Calculated properties

At the HSE06+D3 level, a 2D form of CdAt2 (R-3m, No. 166) (2 monolayers) shows a calculated band gap of 2.54 eV.

At the DFT-HSE06 level, the (100) surface of Hf3CoGe2 (Pnma) (15.8 Å film) shows a calculated band gap of 0.00 eV.

According to HISS, the (101) surface of PtIr5 (P4/mmm, No. 123) (10.6-Å-thick slab) has a calculated band gap of 0.00 eV.

At the HISS level, InCo2Nb2 (P4/mbm, No. 127) shows a calculated band gap of 0.00 eV.